Simulation summary

- BaPbSe2 in #123: WC lowest optical phonon at the zone centre (negative if imaginary) -34.56 cm⁻¹
- Co4ZrTaSi4 in #65, -0.8% biaxial strain in the (001) plane: MS-B86bl density of states within about 0.2 eV of the Fermi level 0.396 states/eV per atom, energy relative to the unstrained cell 2.509 meV/atom, mean in-plane stress, positive in tension -3.833 GPa
- ordered In0.25Al0.75N in #38, -1.5% biaxial strain in the (001) plane: PET-OMAD-S (machine-learned potential) volume 11.5 Å³/atom
- Na2Mg2PAs in P4mm: PBEsol on HSE06 bands + spin-orbit coupling electron mobility at 300 K (mean over directions) 233.0 cm²/(V s), electron mobility at 300 K (in the basal plane) 257.1 cm²/(V s), electron mobility at 300 K (along c) 184.9 cm²/(V s), hole mobility at 300 K (mean over directions) 17.00 cm²/(V s), hole mobility at 300 K (in the basal plane) 21.85 cm²/(V s), hole mobility at 300 K (along c) 7.292 cm²/(V s)